Computed values

According to HSE06, ScAl4Sb4P (I-4) (remark: doubtful: it includes the strain energy of another functional's geometry) has an energy of mixing from ScAl4P5 and ScAl4Sb5 in the I-4 structure of 37.14 meV/atom.